Simulation summary

A Mo atom (bonded to 1 O at 2.06 Å and 9 Mo at 2.59 to 3.24 Å; 4.3 Å from the defect's centre; in the electrode's outer plane) at N on O's site (1.0 Å outside the electrode's outer plane) in a stack of amorphous Al$_{2}$O$_{3}$ layer between (110)-oriented molybdenum electrodes with an additional 6.2 oxygen atoms per square nanometre was studied in r2SCAN ΔSCF (remark: atoms' shifts narrowly missed their lab check; one small model of the interface; the stack has a lower, rebuilt form; includes a wider rearrangement of the stack; atoms move off their sites), where its XPS binding-energy shift of Mo 3d from the same atom's defect-free value equals -0.32 eV.
Ta on Mo's site next to interstitial H in 2H-MoS2 in P63/mmc (2H polytype, at the measured lattice, charge 0, atom: Mo with 1 H at 1.83 Å and 6 S at 2.39 to 2.44 Å, 1.8 Å from the defect) was studied in PBEsol ΔSCF on r2SCAN geometries (remark: such values missed their lab check, which had only other elements), where its ΔBE(Mo 3d) vs. defect-free bulk equals 0.29 eV.